Simulation summary

Compound	Theory	Remark	Result
amorphous (TiO$_2$)$_{0.85}$(HfO$_2$)$_{0.15}$	r2SCAN+rVV10	a learned potential made the glass	harmonic heat capacity (500 K) 0.660 J/(g K); harmonic heat capacity (600 K) 0.685 J/(g K)
Mo$_{72}$Ti$_{16}$Y$_{12}$ glass	DFT-r2SCAN	a learned potential made the glass; some cells are partly ordered	harmonic heat capacity (100 K) 0.187 J/(g K); harmonic heat capacity (150 K) 0.232 J/(g K); harmonic heat capacity (200 K) 0.253 J/(g K); harmonic heat capacity (250 K) 0.264 J/(g K); harmonic heat capacity (300 K) 0.270 J/(g K); harmonic heat capacity (400 K) 0.277 J/(g K)
amorphous Ge$_{47}$As$_8$Se$_{45}$	r2SCAN+rVV10	a learned potential made the glass	harmonic heat capacity (500 K) 0.323 J/(g K); harmonic heat capacity (600 K) 0.325 J/(g K)
amorphous Si86C14 at 2.503 g/cm³	r2SCAN+rVV10	a learned potential made the glass	harmonic heat capacity (100 K) 0.269 J/(g K); harmonic heat capacity (150 K) 0.438 J/(g K); harmonic heat capacity (200 K) 0.569 J/(g K); harmonic heat capacity (250 K) 0.663 J/(g K); harmonic heat capacity (300 K) 0.731 J/(g K); harmonic heat capacity (400 K) 0.816 J/(g K)
amorphous Ge27Se56Te17	r2SCAN+rVV10	a learned potential made the glass	harmonic heat capacity (100 K) 0.203 J/(g K); harmonic heat capacity (150 K) 0.241 J/(g K); harmonic heat capacity (200 K) 0.260 J/(g K); harmonic heat capacity (250 K) 0.270 J/(g K); harmonic heat capacity (300 K) 0.276 J/(g K); harmonic heat capacity (400 K) 0.283 J/(g K)
amorphous (In$_2$O$_3$)$_{0.371}$(Ga$_2$O$_3$)$_{0.144}$(SnO$_2$)$_{0.273}$(ZnO)$_{0.212}$	r2SCAN+rVV10	a learned potential made the glass	harmonic heat capacity (500 K) 0.457 J/(g K); harmonic heat capacity (600 K) 0.471 J/(g K)
amorphous Si$_{30}$N$_{38}$H$_{32}$ (at.%, density 2.522 g/cm³)	r2SCAN+rVV10	a learned potential made the glass	harmonic heat capacity (500 K) 1.19 J/(g K); harmonic heat capacity (600 K) 1.29 J/(g K)
amorphous Ni$_{55}$Al$_{14}$B$_{11}$N$_{20}$	DFT-r2SCAN	a learned potential made the glass	harmonic heat capacity (100 K) 0.247 J/(g K); harmonic heat capacity (150 K) 0.351 J/(g K); harmonic heat capacity (200 K) 0.421 J/(g K); harmonic heat capacity (250 K) 0.468 J/(g K); harmonic heat capacity (300 K) 0.502 J/(g K); harmonic heat capacity (400 K) 0.543 J/(g K)
amorphous Hf70Al21Ti9 oxide	r2SCAN+rVV10	a learned potential made the glass	harmonic heat capacity (100 K) 0.126 J/(g K); harmonic heat capacity (150 K) 0.193 J/(g K); harmonic heat capacity (200 K) 0.247 J/(g K); harmonic heat capacity (250 K) 0.289 J/(g K); harmonic heat capacity (300 K) 0.321 J/(g K); harmonic heat capacity (400 K) 0.362 J/(g K)
amorphous Hf56La23Al21 oxide	r2SCAN+rVV10	a learned potential made the glass	harmonic heat capacity (500 K) 0.373 J/(g K); harmonic heat capacity (600 K) 0.385 J/(g K)
amorphous Ge$_{29}$Se$_{71}$	r2SCAN+rVV10	a learned potential made the glass	harmonic heat capacity (100 K) 0.214 J/(g K); harmonic heat capacity (150 K) 0.260 J/(g K); harmonic heat capacity (200 K) 0.284 J/(g K); harmonic heat capacity (250 K) 0.296 J/(g K); harmonic heat capacity (300 K) 0.304 J/(g K); harmonic heat capacity (400 K) 0.312 J/(g K)
Fe$_{64}$Co$_{18}$Ta$_8$B$_{10}$ glass	DFT-r2SCAN	a learned potential made the glass	harmonic heat capacity (500 K) 0.386 J/(g K); harmonic heat capacity (600 K) 0.391 J/(g K)